Computed values

FeCo4Zn (C2/m)
functional: DFT-PBEsol
mean atomic volume: 10.9 Å³ per atom

RuNi3SiGe (P-6m2)
functional: DFT (LDA)
mean atomic volume: 11.5 Å³ per atom

Y2TeS (R3m)
functional: HSE03
mean atomic volume: 24.7 Å³ per atom

Sr2Ca3Pt2 (C2/m)
functional: DFT-r2SCAN
mean atomic volume: 31.4 Å³ per atom